An As–Te defect pair (As(Ga)–Te(As)) in zinc-blende gallium arsenide (charge 0, spin 1/2, about C3v symmetry, nucleus: As with 4 Ga at 2.44 to 2.45 Å, 5.53 Å from the atom with the most spin, mean of 3 alike) was studied in r2SCAN on HSE06 geometries (remark: the isotropic part lacks core polarization; in a test radical the isotropic part was over 25% off the all-electron value), where its isotropic hyperfine coupling to arsenic-75 equals 52.9 MHz and its ⁷⁵As dipolar hyperfine coupling A_dip (A∥ = A_iso + 2A_dip) equals 3.83 MHz.